Simulation summary

Within PBEsol ΔSCF on r2SCAN geometries, S on O's site next to a vacancy of Si in alpha-quartz SiO2 (P3221) (charge -2, atom: S with 1 O at 1.71 Å and 1 Si at 2.13 Å, part of the defect) (remark: such values missed their lab check, which had only other elements) is found to have a core-level S 2p binding-energy shift (relative to S on O's site at charge 0) of -0.96 eV.
Within G0W0@r2SCAN + r2SCAN relaxation energies, a Bi atom occupying a Mg lattice site in magnesia (MgO) (remark: spin-orbit coupling matters here, and is left out; an unsure finite-size correction; the host's gap may be too narrow; not converged with the cell's size; not checked against measurements) is found to have a transition level above valence band (+3/+2) of 1.89 eV and a transition level above valence band (+2/+1) of 2.21 eV.
Within r2SCAN+rVV10, the reaction Ru(tmm)(CO)3 → C7H5O3Ru* + H* (by C-H scission; Ru(tmm)(CO)3 = tricarbonyl(trimethylenemethane)ruthenium) at a full inhibitor layer of (dimethylamino)trimethylsilane (bound by SiMe3(NMe2) → SiC5H14N* + ½ H2; 2.0 per nm²), less one molecule per cell, on bare Co(0001) (1.47 nm² cell) (remark: not checked against measurements; an unconfirmed saddle) is found to have a transition-state energy (relative to the separated reactants) of -2.39 eV, an activation barrier (from the adsorbed state) of 0.74 eV and a shift of the transition-state energy by the inhibitor (inhibited less uninhibited surface, each at its best site) of 0.00 eV.
Within RPBE ΔSCF on r2SCAN+rVV10 geometries, a C atom (bonded to H, C and N) of intact adsorbed pyrrole on bare C54-TiSi2(001) (coverage 0.64 per nm²) (remark: its lab check passed, but had no case like this; the thin slab distorts; the surface is metastable, as it has a lower form) is found to have a core-level C 1s binding energy (from the Fermi level, calibrated to one measured line) of 285.14 eV.
Within PBEsol on rescaled r2SCAN geometries, Cl at a vacancy trap on the Al sublattice of AlOs (Pm-3m, cubic) (Cl next to 4 Al and 3 Os, one Os atom moved from its own site to a site of Al, including the vacancy's formation, Cl taken from HCl with release of H2, removed Al referred to the pure element) (remark: not checked against measurements) is found to have a solution energy (without zero-point energy) of 5.16 eV and a solution energy (with zero-point energy from r2SCAN) of 5.15 eV.
Cr (single atom) / free-standing pristine 1L 1H-WSe2 (at the transition state for passing through) was studied in r2SCAN+rVV10, where its deformation energy of the sheet equals 5.58 eV.
Within r2SCAN with HSE06 band edges, a W atom occupying a Ge lattice site in ordered Ge0.25Si0.75 (P-4m2, tetragonal) (an ordered alloy) (remark: a charge may not be stable; this method missed its lab check) is found to have a highest stable charge of 0.00 e and a lowest stable charge of -1 e.
Within r²SCAN, an In atom (neighbours O at 2.12, 2.12, 2.12, 2.22, 2.22 and 2.33 Å; nearest metal Ga at 3.03 Å; 4.39 Å from the defect) at an O vacancy (charge +1; the missing O was bonded to 2 In, 1 Ga and 1 Zn; nearest metals Ga at 1.8 Å, In at 2.2 Å, In at 2.6 Å, Zn at 2.7 Å and Ga at 3.7 Å) in non-crystalline In–Ga–Zn oxide with [In]:[Ga]:[Zn] = 3:1:2 (remark: not checked against measurements; a learned potential made the glass; it may ionize in a larger cell; this method's Ga and In couplings were 30 to 70% too small in two measured radicals; the isotropic part lacks core polarization; this form is never the stable one in HSE06) is found to have an isotropic ¹¹⁵In hyperfine coupling of 144 MHz, a principal ¹¹⁵In hyperfine value (smallest in size) of 143 MHz, a principal ¹¹⁵In hyperfine value (middle in size) of 143 MHz and a principal ¹¹⁵In hyperfine value (largest in size) of 147 MHz.